Compound, System, Functional, Remark, C_Q(¹⁷O) [MHz]
reduced-density amorphous InGaZnO4 (ρ = 5.53 g cm⁻³), "O atom (bonded to 2 Ga and 1 Zn at 1.83 to 2.02 Å), pristine, quenched model 8", LAK on r2SCAN geometries, such values missed their lab check; a learned potential made the glass, 4.33